Calculated properties

SnVS₂ (P6₃/mmc, No. 194)
functional: r2SCAN
largest local moment: 0.82 μB
net magnetization: 0.00 T
abs(P(EF)): 0.0 %
ferromagnetic stabilization energy relative to the lowest competing magnetic order: -19 meV per magnetic atom

TiVH₃ (Pmm2, No. 25)
functional: r2SCAN
largest local moment: 1.02 μB
net magnetization: 0.00 T
abs(P(EF)): 27 %
ferromagnetic stabilization energy relative to the lowest competing magnetic order: -133.6 meV per magnetic atom

CsNb₃S₆ (P-31m, No. 162)
functional: r2SCAN
remark: the magnetic order is undecided
largest local moment: 0.19 μB
net magnetization: 0.04 T
abs(P(EF)): 17 %
ferromagnetic stabilization energy relative to the lowest competing magnetic order: 5 meV per magnetic atom

Li2NiNCl (P4/mmm)
functional: r2SCAN
largest local moment: 0.97 μB
net magnetization: 0.00 T
ferromagnetic stabilization energy relative to the lowest competing magnetic order: -164 meV per magnetic atom

ScTiN₂ (P6₃/mmc, No. 194)
functional: r2SCAN
largest local moment: 0.32 μB
net magnetization: 0.00 T
abs(P(EF)): 0.0 %
ferromagnetic stabilization energy relative to the lowest competing magnetic order: -5 meV per magnetic atom

W₂CrNiB₃ (Cmcm, No. 63)
functional: r2SCAN+rVV10
remark: the magnetic order is undecided
largest local moment: 0.51 μB
net magnetization: 0.00 T
abs(P(EF)): 0.0 %
ferromagnetic stabilization energy relative to the lowest competing magnetic order: -2 meV per magnetic atom

ScMoCrGa (P4₂/mmc, No. 131)
functional: r2SCAN+rVV10
largest local moment: 3.58 μB
net magnetization: 0.00 T
ferromagnetic stabilization energy relative to the lowest competing magnetic order: -269 meV per magnetic atom

BaMgGa (Pnma)
functional: r2SCAN
remark: the magnetic order is undecided
largest local moment: 0.07 μB
net magnetization: 0.04 T
abs(P(EF)): 26 %

LiCa3RuO6 (R-3c)
functional: r2SCAN
largest local moment: 1.54 μB
net magnetization: 0.00 T
ferromagnetic stabilization energy relative to the lowest competing magnetic order: -38 meV per magnetic atom

Mg2ZnReN4 (Pmn21)
functional: r2SCAN
largest local moment: 0.33 μB
net magnetization: 0.00 T
ferromagnetic stabilization energy relative to the lowest competing magnetic order: -3.7 meV per magnetic atom

Hf₃ZrHg₅ (I4mm, No. 107)
functional: r2SCAN+rVV10
remark: the magnetic order is undecided
largest local moment: 0.44 μB
net magnetization: 0.10 T
abs(P(EF)): 11 %
ferromagnetic stabilization energy relative to the lowest competing magnetic order: 1 meV per magnetic atom

Li2Ni2CoO5 (C2/m)
functional: r2SCAN+U
largest local moment: 1.44 μB
abs(P(EF)): 100 %